First-principles data

Formula & Functional & Remark & 0 K thermochemical limit for the reaction [eV] \\
\hline
gas-phase dissociative ionization e⁻ + YCl3(PMe3) → YCl2(PMe3)⁺ + Cl + 2 e⁻ & PBE0-D3(BJ)//ωB97X-D3(BJ) & not checked against measurements & 10.88 \\